Simulation summary

crystal & space group & case & functional & remark & result \\
\hline
MgPd & R$\bar{3}$m, No. 166 & - & LDA & - & near-Fermi-level density of states (DOS, window half-width ≈ 0.4 eV) 0.368 states/eV per atom \\
BaLi$_4$Sb$_2$ & R$\bar{3}$m, No. 166 & - & HSE06 & - & calculated energy gap 1.00 eV \\
CaMg5Sb4 & P-3m1 & on the lattice of CaMg5As4 & HSEsol & - & calculated energy gap 0.72 eV \\
Nb2B & R3m & - & r2SCAN & - & near-Fermi-level density of states (DOS, window half-width ≈ 0.2 eV) 0.689 states/eV per atom; Drude plasma energy ħω_p averaged over directions 3.952 eV; Drude ħω_p (ab-plane component) 4.678 eV; mean ρ$_0$ × λ over crystal directions 12.21 10⁻¹⁶ Ω m²; resistivity–mean free path product in the basal plane 9.046 10⁻¹⁶ Ω m² \\
Ca$_2$InMoN & P4/mmm, No. 123 & - & LDA & - & near-Fermi-level density of states (DOS, window half-width ≈ 0.2 eV) 0.991 states/eV per atom; near-E$_F$ spin polarization -16.99 %; max. atomic spin moment m$_s$ 0.340 Bohr magnetons \\
Zr2AuC & R-3m & - & SOGGA & - & near-Fermi-level density of states (DOS, window half-width ≈ 0.2 eV) 0.875 states/eV per atom; mean magnitude of the group velocity on the Fermi surface 2.858 10⁵ m/s \\
Ga$_4$Sb$_2$SnTe & I$\bar{4}$2m, No. 121 & - & TASK & - & electron effective mass m* 0.04 m₀ \\
AlInS$_2$ & Ima2, No. 46 & - & PBEsol & - & Debye temperature derived from elastic moduli 282.7 K \\
Al$_3$As$_3$BiGa & R3m, No. 160 & - & DD-PBE0 & - & calculated E$_g$^dir 0.695 eV \\
Ga$_7$Sc$_4$Si & Cm, No. 8 & - & PET-OMAD-S (machine-learned potential) & - & atomic volume 17.6 Å³/atom \\
AsLaNRu & P4/nmm, No. 129 & - & PET-OMat-S (machine-learned potential) & without LO-TO splitting & highest phonon wavenumber at q = 0 (without LO–TO splitting) 603 cm-1 \\
Au5BiF8 & C2/m & - & r2SCAN & - & lowest q = 0 optical phonon frequency ν$_{opt}$ (minus sign if imaginary) -58.44 cm-1 \\
CuHfInRh & F$\bar{4}$3m, No. 216 & - & PBEsol & - & c$_{44}$ 72.28 GPa; Drude plasma energy ħω_p averaged over directions 4.278 eV; mean ρ$_0$ × λ over crystal directions 12.13 10⁻¹⁶ Ω m²; VRH Poisson's ratio 0.376; longitudinal sound speed in the polycrystalline material 4.346 km/s; v$_t$ (polycrystal) 1.939 km/s \\
Ge$_2$Ta$_2$Y & I4/mmm, No. 139 & - & MACE-MPA-0 (machine-learned potential) & - & Hill-averaged shear modulus G$_H$ 37.48 GPa; VRH-averaged elastic modulus E 102.8 GPa; c$_{11}$ 156.6 GPa; c$_{12}$ 150.2 GPa; c$_{13}$ 90.59 GPa; c$_{33}$ 224.3 GPa \\
Al$_4$AsB$_2$Sb$_5$ & P3m1, No. 156 & +6.75% [0001]/[1$\bar{1}$00] shear strain & PET-OMAD-S (machine-learned potential) & without LO-TO splitting & highest phonon wavenumber at q = 0 (without LO–TO splitting) 542 cm-1 \\
Ta$_3$W$_2$Zr & P4/mmm, No. 123 & - & r2SCAN & - & lowest q = 0 optical phonon frequency ν$_{opt}$ (minus sign if imaginary) 58.81 cm-1 \\
HfTaAu & P4/nmm & - & MACE-MPA-0 (machine-learned potential) & - & Hill-averaged shear modulus G$_H$ 60.03 GPa; VRH-averaged elastic modulus E 161.1 GPa; c$_{11}$ 205.6 GPa; c$_{12}$ 145.1 GPa; c$_{13}$ 144.5 GPa; c$_{33}$ 256.3 GPa \\
barium hexafluorostannate & R$\bar{3}$, No. 148 & - & PET-MAD-S 1.6 (machine-learned potential) & - & atomic volume 14.6 Å³/atom \\
Pb2HfZrO6 & R3 & - & MACE-MPA-0 (machine-learned potential) & doubtful: it relaxed to a cell whose proportions differ from the given one's by over 8% & formation energy from the elements -2.65 eV per atom \\
VCo3Ga2 & P4/mmm & - & SOGGA & - & c$_{33}$ 288.9 GPa; c$_{44}$ 140.0 GPa; VRH Poisson's ratio 0.303; longitudinal sound speed in the polycrystalline material 6.286 km/s; v$_t$ (polycrystal) 3.341 km/s; Debye temperature derived from elastic moduli 494.8 K \\
Cd4SeTe3 & P4/mmm & - & HSE06 & - & formation energy from the elements -0.43 eV per atom \\
Cu$_3$O$_5$Sr$_2$ & Cmmm, No. 65 & - & PBEsol & - & lowest q = 0 optical phonon frequency ν$_{opt}$ (minus sign if imaginary) 61.17 cm-1 \\
Al$_3$Pd$_2$Sc & P6/mmm, No. 191 & - & HSE03 & - & calculated energy gap 0.00 eV \\
InMg$_2$ & Immm, No. 71 & - & PBEsol & - & electron-phonon resistivity at 300 K 5.5 μΩ-cm \\